Formula	Symmetry	System	Functional	Remark	Defect formation energy [eV]
BaSrAl4O8	P-31m, no. 162	neutral missing O atom (4-fold site), supercell size: 42 atoms, reference: pure elements	MACE-MPA-0 (machine-learned potential)	-	6.71
MgRh6SiAs3	P-6m2, no. 187	neutral antisite Si on the As sublattice, supercell size: 33 atoms, reference: pure elements	SG4	doubtful: it includes the strain energy of another functional's geometry	-0.68
SnGe14Si	R3m	neutral Ge vacancy (site 1 of 14), 48-atom cell, from the pure elements	vdW-DF3-opt1	doubtful: it includes the strain energy of another functional's geometry	2.34
MgCo6Zn6	Immm	neutral Co-on-Zn antisite (site 2 of 3), 26-atom cell, from the pure elements	r2SCAN	-	0.87
TiNbGa6	P4/mmm, no. 123	neutral antisite Ti on the Ga sublattice (next to 8 Ga and 4 Ti), supercell size: 32 atoms, reference: pure elements	r2SCAN	-	0.22
AgCuBiO4	Imma	neutral Bi-on-Cu antisite, 28-atom cell, from the pure elements	HSE06	doubtful: it includes the strain energy of another functional's geometry	0.21
Rb2PdAgF6	I4/mmm, no. 139	neutral missing Rb atom, supercell size: 30 atoms, reference: pure elements	r2SCAN	doubtful: it includes the strain energy of another functional's geometry	4.13
distorted-rutile NbO2	I4_1/a, no. 88	neutral missing O atom (site 3 of 4), O-rich limit, 48-atom supercell	PBEsol	-	5.85
GaAlNAs	P222_1, no. 17	neutral missing Al atom, supercell size: 32 atoms, reference: pure elements	r2SCAN+D3(BJ)-ATM	-	2.64
ZrNbSb	Pnma	neutral Nb vacancy, 24-atom cell, from the pure elements	r2SCAN	-	1.24
Ta3MoZn8	P3m1	neutral Zn vacancy (site 4 of 4), 36-atom cell, from the pure elements	HSE06	doubtful: it includes the strain energy of another functional's geometry	1.87
Zn6SSe5	Pmm2	neutral Se vacancy (site 3 of 3), 24-atom cell, from the pure elements	r2SCAN+D3(BJ)	-	4.02
ZnBi2F12	-	neutral F vacancy (site 1 of 6) in a sheet, 30-atom cell, from the pure elements	PBEsol	-	1.73
W3MoGeSi7	Imm2, no. 44	neutral missing W atom (next to 2 Ge and 8 Si), supercell size: 36 atoms, reference: pure elements	AM05	doubtful: it includes the strain energy of another functional's geometry	3.09
Au2InGa2	P6_3/mmc, no. 194	neutral missing In atom, supercell size: 30 atoms, reference: pure elements	PET-OMAD-S (machine-learned potential)	-	1.53
Bi4Sb2SeTe8	P3m1	neutral Bi-on-Sb antisite (site 2 of 2), 45-atom cell, from the pure elements	HSE06+D3(BJ)	doubtful: it includes the strain energy of another functional's geometry	-0.44
GaB2P3	Cm	neutral P vacancy (site 1 of 6), 24-atom cell, from the pure elements	HSE06	doubtful: it includes the strain energy of another functional's geometry	4.23
In4PAsSb2	I-42m, no. 121	neutral missing As atom, supercell size: 32 atoms, reference: pure elements	r2SCAN+D3(BJ)-ATM	doubtful	2.48
MgNi4As2	P42/mnm	neutral As vacancy, 28-atom cell, from the pure elements	HSE06	doubtful: it includes the strain energy of another functional's geometry	2.01
V6IrAu	Pm-3, no. 200	neutral antisite Ir on the Au sublattice, supercell size: 32 atoms, reference: pure elements	OFR2	doubtful: it includes the strain energy of another functional's geometry	-1.88
Zr8C4O	P-4m2	neutral C vacancy (site 1 of 3), 26-atom cell, from the pure elements	r2SCAN+rVV10	-	2.46
Zr5Pb3Se	P6_3/mcm, no. 193	neutral antisite Zr on the Pb sublattice, supercell size: 36 atoms, reference: pure elements	LDA	doubtful: it includes the strain energy of another functional's geometry	1.78
Mg14ZnGa	P-6m2, no. 187	neutral H at an interstitial site, supercell size: 48 atoms, reference: pure elements	WC	doubtful: it includes the strain energy of another functional's geometry	0.03
Ga8P5As3	R3m, no. 160	neutral missing P atom (site 5 of 5), supercell size: 48 atoms, reference: pure elements	SevenNet-0 (machine-learned potential)	-	2.50